Task: estimate the r²SCAN result for a nearest-neighbor S_C–Cᵢ pair in 4H-SiC (#186) (4H polytype, +1 charge state, C1 symmetry).
Answer: C–C bond length at the defect 1.417 Å and total spin magnetic moment 1 μB

Q: What does HSE06 at r2SCAN's lattice give for a nearest-neighbor B_C–Cᵢ pair in cubic diamond (C) (q = 0, point group C1, approximately Cs)?
A: The shortest C–C bond length at the defect is 1.254 Å and the ⟨d(B–C)⟩ over 3 C neighbors of the defect B is 1.559 Å.

Q: What does RPBE at r2SCAN's lattice give for C on O's site next to C on O's site in HfO2 (Pca21) (charge +4, at a 4-fold site of O, C1 symmetry)?
A: The C–C bond length at the defect is 1.353 Å.